Computed values

Q: What does transition-state theory on PBE0-D3(BJ) with Lindemann falloff give for the gas-phase reaction SiBr2(CH3)2 → SiBr(CH2)(CH3) + HBr (remark: the same calculation in ωB97M-V missed its lab check on main-group rates; the saddle lies below the separated products)?
A: The common logarithm of the gas-phase rate coefficient in s⁻¹ at 300 °C, N2 pressure 100 Pa is -13.4.

Task: estimate the transition-state theory on r2SCAN+rVV10 result for the reaction Si-C + H2 → Si-H + H-C of one molecule with one Si-C bond in hydrogen-free silicon oxycarbide glass with 9 atomic percent carbon (simulated as Si42C10O64) (for cleavage of one typical Si–C bond of length 1.89 Å, Si center bound to 2 O and 2 C, departing C bound to 4 Si, angles at C of 84°, 103° and 112° to the bond) (remark: not checked against measurements; the glass is a bond-switching model; other bonds change too; may be several orders of magnitude too high; no tunnelling or back reaction).
Answer: log10 of the rate constant in s⁻¹ from the pre-reaction complex at 25 °C -36.4 and log₁₀ k_eff (effective rate per bond in s⁻¹, equilibrium with 1 bar gas, 25 °C) -47.0

Task: estimate the transition-state theory on r2SCAN+rVV10 result for the reaction Si-O + HF → Si-F + H-O of one molecule with one Si-O bond in a-MgSiO3 (one site chosen for a low-lying TS, bond length 1.59 Å, attacked Si neighbors: 4 O, leaving O neighbors: 1 Si + 2 Mg, angles to the bond: 90°, 135°) (remark: not checked against measurements; a learned potential made the glass; other bonds change too; the search is unsure in glasses with a metal; the highest of 2 saddles; includes the molecule's move from another atom, where it may react more easily; the attacked bond doesn't fully break; no tunnelling or back reaction).
Answer: log10 of the rate constant in s⁻¹ from the pre-reaction complex at 400 °C 6.4 and log10 of the rate constant in s⁻¹ from the pre-reaction complex at 900 °C 9.1

Q: What does transition-state theory on r2SCAN+rVV10 give for the reaction Si-CH3 + H2 → Si-H + CH4 of one molecule with one Si-CH3 bond in non-crystalline SiC hydrogenated to 42 at.% H (cell formula Si40C44H60) (attack at Si in 4-fold C coordination, breaking a typical 1.86 Å bond to C, which has 3 H and 1 Si nearest neighbors and bond angles of 107°, 113° and 114° with that bond) (remark: not checked against measurements; the glass is a bond-switching model; other bonds change too; may be several orders of magnitude too high; no tunnelling or back reaction)?
A: The log10 of the rate constant in s⁻¹ from the pre-reaction complex at 25 °C is -38.0 and the log₁₀ k_eff (effective rate per bond in s⁻¹, equilibrium with 1 bar gas, 25 °C) is -43.3.

Q: What does r2SCAN+rVV10 + harmonic transition-state theory on rescaled rev-vdW-DF2 geometries and vibrations give for diffusion of subsurface H toward the W(110) surface (1.8 at./nm² of H, subsurface-to-surface migration between the most stable sites, starting depth up to 2.15 Å, not corrected for tunneling)?
A: The decimal logarithm of the rate constant k in reciprocal seconds at 200 °C is 12.8, the decimal logarithm of the rate constant k in reciprocal seconds at 300 °C is 12.9 and the decimal logarithm of the rate constant k in reciprocal seconds at 400 °C is 13.0.

Task: estimate the transition-state theory on r2SCAN+rVV10 result for the reaction Si-N + H2 → Si-H + H-N of one molecule with one Si-N bond in amorphous Si44N62H26 (a model of SiN:H at 20 at.% H concentration) (attack on Si bonded to 4 N, cleaving one typical 1.71 Å bond to N that links 3 Si, at 117° and 126° to that bond) (remark: not checked against measurements; the glass is a bond-switching model; may be several orders of magnitude too high; the attacked bond doesn't fully break; no tunnelling or back reaction).
Answer: log10 of the rate constant in s⁻¹ from the pre-reaction complex at 25 °C -30.8 and log₁₀ k_eff (effective rate per bond in s⁻¹, equilibrium with 1 bar gas, 25 °C) -39.4

Q: What does RPBE + harmonic transition-state theory on rescaled rev-vdW-DF2 geometries and vibrations give for migration of the C atom from a deeper site toward the Si-terminated (111) surface of CoSi2 (2.0 C atoms/nm², from the lowest-energy site at a depth of 2.58–5.16 Å to the lowest-energy site within 2.58 Å below the surface) (remark: not checked against measurements; the thin clean slab is slightly more stable with its upper planes slid; a whole plane shifted sideways, so it may depend on the slab's size; metastable, as a structure with a displaced host atom lies lower; the saddle leads to a state with a displaced host atom)?
A: The decimal logarithm of the rate constant k in reciprocal seconds at 200 °C is 6.4, the decimal logarithm of the rate constant k in reciprocal seconds at 300 °C is 7.6 and the decimal logarithm of the rate constant k in reciprocal seconds at 400 °C is 8.4.

Q: What does transition-state theory on CCSD(T)//PBE0-D3(BJ) with Lindemann falloff give for the gas-phase reaction cyclo[CH(SiH3)CHCHCHCH] → CpH + SiH2 (remark: the same calculation in ωB97M-V missed its lab check on main-group rates)?
A: The common logarithm of the gas-phase rate coefficient in s⁻¹ at 300 °C, N2 pressure 100 Pa is -11.8.

Task: estimate the rev-vdW-DF2 + harmonic transition-state theory result for outward diffusion of H at the Ru/Si-terminated CsCl-type RuSi(110) surface (the most weakly bound atom of an adsorbed layer of 9.6 H atoms/nm² (7 per cell), with the others left on the surface, from its most stable site up to 2.15 Å deep to that on the surface, no tunneling) (remark: not checked against measurements).
Answer: decimal logarithm of the rate constant k in reciprocal seconds at 200 °C 12.9, decimal logarithm of the rate constant k in reciprocal seconds at 300 °C 13.0 and decimal logarithm of the rate constant k in reciprocal seconds at 400 °C 13.0

Task: estimate the r2SCAN+rVV10 + harmonic transition-state theory on rescaled rev-vdW-DF2 geometries and vibrations result for F diffusion in Mo toward the stepped (321) surface (1.8 F atoms/nm², from the lowest-energy site at a depth of 2.15–4.3 Å to the lowest-energy site within 2.15 Å below the surface) (remark: not checked against measurements).
Answer: decimal logarithm of the rate constant k in reciprocal seconds at 200 °C 10.9, decimal logarithm of the rate constant k in reciprocal seconds at 300 °C 11.2 and decimal logarithm of the rate constant k in reciprocal seconds at 400 °C 11.5

Task: estimate the rev-vdW-DF2 + harmonic transition-state theory result for inward diffusion of N at the Si-terminated MnP-type RhSi(011) surface (axes b < a < c, 1.3 N atoms/nm², from its most stable site up to 2.15 Å deep to that 2.15 to 4.3 Å deep) (remark: not checked against measurements; a whole plane shifted sideways, so it may depend on the slab's size).
Answer: decimal logarithm of the rate constant k in reciprocal seconds at 200 °C -1.0, decimal logarithm of the rate constant k in reciprocal seconds at 300 °C 1.5 and decimal logarithm of the rate constant k in reciprocal seconds at 400 °C 3.3

Task: estimate the transition-state theory on r2SCAN+rVV10 result for the reaction Si-O + HF → Si-F + H-O of one molecule with one Si-O bond in non-crystalline SiOₓ of composition x = 1.75 (Si40O70 cell) (for one representative 1.62 Å Si–O bond, attacked Si coordinated by 4 O, leaving O by 2 Si, Si–O–Si angle 135°) (remark: not checked against measurements; the glass is a bond-switching model; may be several orders of magnitude too high; the attacked bond doesn't fully break; a higher saddle may lie on the way; no tunnelling or back reaction).
Answer: log10 of the rate constant in s⁻¹ from the pre-reaction complex at 25 °C -12.7 and log₁₀ k_eff (effective rate per bond in s⁻¹, equilibrium with 1 bar gas, 25 °C) -12.8